Calculated properties

With DFT (PBEsol), we obtain for C2 Si1 W1 [P3m1] (biaxially strained by -1.2% in the (0001) plane) a theoretical band gap of 0.0 eV.
With DFT-LDA, we obtain for Co1 Mn1 Ni1 Pt1 [Pmmm] a density of states within about 0.2 eV of the Fermi level of 1.158 states/eV per atom, a mean Fermi velocity of 2.646 10⁵ m/s, a spin polarisation near the Fermi level of 37.69 % and a largest spin moment on one atom of 2.570 μB.
With PBE+D3(BJ), we obtain for Cl1 Cu3 S3 Te1 [R3m] (biaxially strained by -1.6% in the (10$\bar{1}$0) plane) (remark: doubtful) a hole mass (harmonic mean over directions) of 0.887 m_e.
With DFT-LDA, we obtain for LaZn [Pm-3m] an elastic constant C44 of 41.49 GPa, a Poisson's ratio (Hill average) of 0.299, a longitudinal speed of sound in a polycrystal of 3.690 km/s, a transverse speed of sound in a polycrystal of 1.974 km/s and an elastic Debye temperature of 227.2 K.
Calculations on Hf1 N2 Ti1 [P$\bar{6}$m2] with rSCAN yield a density of states within about 0.2 eV of the Fermi level of 0.275 states/eV per atom.
With HSE06@PBE, we obtain for Mo2 S2 Se1 Te1 [P3m1] (biaxially strained by +3% in the (0001) plane) a theoretical smallest direct gap of 1.496 eV.
With DFT-LDA, we obtain for Ba2PbSnO6 [P4/mmm] (remark: doubtful) a density of states within about 0.2 eV of the Fermi level of 0.095 states/eV per atom.
Calculations on willemite-II Si3N4 [I-43d] (+2% biaxial strain in the (001) plane, other dimensions held) with DFT (PBE) yield a theoretical smallest direct gap of 4.098 eV. Experimentally, unstrained Si3N4 (γ, spinel, Fd-3m) has a band gap of 5.05 eV (direct).
With DFT (PBE), we obtain for Hf1 Mn1 [P$\bar{6}$m2] (remark: not the ground state) a net magnetic moment of 1.4 μB/atom.
With DFT (PBEsol), we obtain for Nb1 O1 S1 [Pmn2$_1$] a density of states within about 0.2 eV of the Fermi level of 0.501 states/eV per atom.
Calculations on NiNb2S5 [Cmcm] (-0.75% biaxial strain in the (010) plane) with PBE+D3(BJ) yield a lattice constant a of 3.326 Å, a lattice constant b of 11.94 Å, a lattice constant c of 14.92 Å, a density of 4.538 g/cm³, a mean distance to the nearest neighbour of 2.330 Å and a shortest distance from Nb to its first shell of neighbours of 2.435 Å.
Calculations on Ga1 N3 Sc2 [P$\bar{3}$m1] (with the lattice vectors of Sc$_2$AlN$_3$) with GW (G₀W₀@PBE) yield a theoretical band gap of 1.8 eV.
Calculations on Ag3 Li3 Sn2 [Pmm2] with PET-OMAD-S (machine-learned potential) yield a lowest optical phonon at the zone centre (negative if imaginary) of 76.97 cm⁻¹.
With MACE-MPA-0 (machine-learned potential), we obtain for Cs1 I6 Pt1 Rb1 [F$\bar{4}$3m] a formation energy of -1.0 eV/atom.
Calculations on Hf1 O4 W1 [Pc] with DFT (PBEsol) yield a density of states within about 0.4 eV of the Fermi level of 0.336 states/eV per atom.
With WC, we obtain for Co1 Ge1 Pd1 Si1 [Pm] (remark: doubtful: it includes the strain energy of another functional's geometry) a formation energy of -0.4 eV/atom.
Calculations on Ca3SiSe [P3m1] with LAK yield a theoretical smallest direct gap of 1.270 eV.
Calculations on Br4 Cd1 Hg1 [P$\bar{4}$m2] (+2% biaxial strain in (001), no Poisson relaxation) with PBE+D3(BJ) yield a mean electronic relative permittivity of 4.181 and a long-wavelength refractive index (mean over directions) of 2.045.
With LAK, we obtain for Fe1 Mn3 Zn4 [P4/mmm] (biaxially strained by +3% in the (001) plane) a density of states within about 0.2 eV of the Fermi level of 0.385 states/eV per atom, a spin polarisation near the Fermi level of -3.45 % and a largest spin moment on one atom of 3.718 μB.
Calculations on Mg1 O3 Si1 [R32] with r2SCAN meta-GGA (remark: doubtful: it includes the strain energy of another functional's geometry) yield a formation energy of -2.9 eV/atom. In the lab, Mg1 O3 Si1 (enstatite, Pbca) shows a formation enthalpy of -1548.9 kJ/mol (298 K).
Calculations on PdPt3Ni4Si8 [Pm] with PET-OMat-S (machine-learned potential) (remark: without LO-TO splitting) yield a highest zone-center phonon frequency of 445 cm-1.
With EAM (force field), we obtain for Mo1 Ni1 Ti2 [P4/mmm] (remark: without LO-TO splitting) a highest zone-center phonon frequency of 256 cm-1.
Calculations on an ultrathin sheet of Nb1 Se2 with DFT-LDA yield a lowest optical phonon at the zone centre (negative if imaginary) of 131.7 cm⁻¹.
Calculations on B1 Fe1 Nb1 [P$\bar{6}$2m] with DFT (PBEsol) yield a density of states within about 0.2 eV of the Fermi level of 0.684 states/eV per atom and a spin polarisation near the Fermi level of -0.58 %.